{"compound": "IPA adsorbed on bare Al(111)", "system": "coverage 0.91 × 10¹⁴ cm⁻², molecular state", "method": "r²SCAN+rVV10", "ΔWF on adsorption [eV]": -1.05}
{"compound": "Ru(Me-amd)2(CO)2 adsorbed on Ru(0001) precovered with 5.0 O per nm²", "system": "1.59 nm² cell, Me-amd: N,N'-dimethylacetamidinate", "method": "rev-vdW-DF2", "adsorption-induced work function shift Δφ [eV]": -1.25}